Crystal & Space group & Method & Result \\
\hline
InGaS$_3$ & Cmc2$_1$ & r2SCAN+rVV10 & percentage change in lattice constant a for a volume change of 1% 0.11; Δb/b (%) per 1% ΔV/V 0.73; percentage lattice strain Δc/c at 1% volume dilatation 0.16 \\
HgBeSe2 & I-42d & r²SCAN & specific heat (300 K) 0.245 J g⁻¹ K⁻¹ \\